First-principles data

[DD-RSH-CAM] zinc blende ZnTe, substitutional P on the Zn site: d_min(P–Zn), q = -2 = 2.41 Å, Δr(P) from the lattice site, q = -2 = 1.49 Å, d_min(P–Zn), q = -3 = 2.31 Å, Δr(P) from the lattice site, q = -3 = 1.68 Å